compound	symmetry	theory	shear modulus [GPa]	Young's modulus [GPa]
RhIrS3	Pca21	r²SCAN+rVV10	98	248
Y2Zr3N6	C2/m	r2SCAN	118	291
MnFe3O5	Cmcm	r²SCAN+U	64	172
HgZnAsI	Pna21	r²SCAN+rVV10	11	29